{"formula": "HfNbO4(010) surface", "sg": "Pmmn", "case": "3.6 Å film", "xc": "PBE", "near-Fermi-level density of states (DOS, window half-width ≈ 0.2 eV) [states/eV per atom]": 0.215}
{"formula": "ordered Na2NiAl0.5Ga0.5F7", "sg": "C2/m", "xc": "optB88-vdW", "remark": "not the ground state", "max. atomic spin moment m_s [μ_B]": 1.691}
{"formula": "MoN3W2", "sg": "Amm2", "case": "phosphorus-for-nitrogen substitution (P_N) (next to 4 Mo and 2 W), under +1% of biaxial strain in the (001) plane ({10-10} on the underlying hexagonal axes), 6.67% P", "xc": "PBEsol", "near-Fermi-level density of states (DOS, window half-width ≈ 0.4 eV) [states/eV per atom]": 0.509}
{"formula": "Mo2Ta(001) surface", "sg": "Cmcm", "case": "6.7 Å film", "xc": "PBEsol", "nearest-neighbor distance averaged over all atoms [Å]": 2.685, "vertical distance between the film's topmost and bottommost nuclei [Å]": 4.420, "closest atom–atom distance [Å]": 2.658}